crystal & system & functional & remark & result \\
\hline
H-terminated Si(001)-(2×1) except at the reaction site & reaction SiH3* + H* → SiH2* + H2(g) (elimination from an adsorbed fragment; the group's H leaves with the other site's H) at the two atoms of one dimer (Si-SiH3 and Si-H), A = 2.36 nm² per surface cell & rev-vdW-DF2//r2SCAN+rVV10 & not checked against measurements; the path's product lies well above the lowest & reaction energy, final state = products on the surface before desorption 2.61 eV \\
α-quartz SiO$_2$ & substitutional P impurity at the O site, μ$_{tot}$(q = +4) = 1 μB, μ$_{tot}$(q = +3) = 0 μB, q = +4 in a metastable atomic configuration & r²SCAN & it has rearranged away from the named sites; one charge is never the lowest (negative U); an unsure charge correction; one vibration describes it poorly; one charge would lose its carrier to a band; from an extrapolated curve; such barriers missed their lab check, and real ones can be far lower & Marcus activation energy for electron capture by the defect in charge state +4 2.04 eV; Marcus hole-capture barrier, q = +3 0.73 eV \\
a-InGaZnO$_4$ (cooling rate 270 K/ps) & In atom (neighbours O at 2.06, 2.12, 2.15 and 2.16 Å; nearest metal Zn at 2.82 Å; 2.1 Å from the defect) at an O vacancy holding one H (charge 0; as H on metal; the missing O was bonded to 1 In, 1 Ga and 1 Zn; nearest metals Zn at 1.7 Å, In at 2.1 Å, Ga at 2.5 Å, Zn at 3.2 Å and Zn at 3.5 Å) & LAK on r2SCAN geometries & not checked against measurements; a learned potential made the glass; the isotropic part lacks core polarization; this form is never the stable one in HSE06 & ¹¹⁵In hyperfine tensor average (A$_{xx}$ + A$_{yy}$ + A$_{zz}$)/3 999 MHz; ¹¹⁵In HFCC (smallest-magnitude principal component) 930 MHz; A$_{mid}$(¹¹⁵In) (hyperfine principal value of intermediate magnitude) 943 MHz; principal ¹¹⁵In hyperfine coupling constant of greatest magnitude 1124 MHz \\
the reaction MoO2(acac)* → MoO(acac)* + O* on Mo(111) & acac: acetylacetonate & harmonic transition-state theory on RPBE//rev-vdW-DF2 & - & base-10 logarithm of the forward reaction rate constant in s⁻¹ at 200 °C 5.9; base-10 logarithm of the forward reaction rate constant in s⁻¹ at 300 °C 7.1; base-10 logarithm of the forward reaction rate constant in s⁻¹ at 400 °C 8.0; lg(k$_{rev}$/s⁻¹) at 300 °C, site-normalised, unit coverages 6.6 \\
CH$_3$C(C)C(C)CH$_3$(ads) → CH$_3$C(C)C(C)CH$_2$(ads) + H(ads) on the Ru(0001) surface & - & RPBE//rev-vdW-DF2 & not checked against measurements & Δ$_r$E for separately adsorbed species 0.14 eV \\
Σ41 (540)[001] symmetric tilt grain boundary in CsCl-type IrAl & - & LAK + Landauer transport & the same calculation in r2SCAN missed its lab check on pure metals' clean boundaries; a lower structure may exist; the boundary changed form in its last relaxation; may not be converged & ASR (area-specific resistance) 5.34 fΩ m²; R̄ 60.1 %; Landauer conductance per unit area 0.1126 ×10¹⁵ S/m² \\
isolated slab with 6 metal-atom layers built from bulk P21/c HfO$_2$ in the (010) orientation & surface loading of 2 HCl for every 26 Å² of each face & r2SCAN+rVV10 & not checked against measurements & interlayer relaxation between cation layers 1 and 2 relative to the bulk (numbered from the surface, averaged over both faces) -0.3 %; interlayer relaxation between cation layers 2 and 3 relative to the bulk (numbered from the surface, averaged over both faces) 0.3 %; interlayer relaxation between cation layers 3 and 4 relative to the bulk (numbered from the surface, averaged over both faces) -0.1 % \\
H$_2$O$_2$(ads) → OOH(ads) + H(ads) on the Rh(111) surface & - & rev-vdW-DF2 & this method missed its lab check; only an estimate, as no saddle converged; further bonds break past the saddle & E$_{TS}$ − E$_{IS}$, with the adsorbed reactant as initial state 0.43 eV; TS energy vs. gas-phase reactant -0.20 eV \\